When Ti2NbHfO8 (Cmmm) is calculated with DFT-PBEsol, the atomic volume is 11.3 A^3/atom. We ran GFN1-xTB (tight binding) on dhcp Pd (P63/mmc) (+1% biaxial strain in the (0001) plane) and found that its lowest ω_opt(Γ) (< 0 if imaginary) is 33.44 cm-1.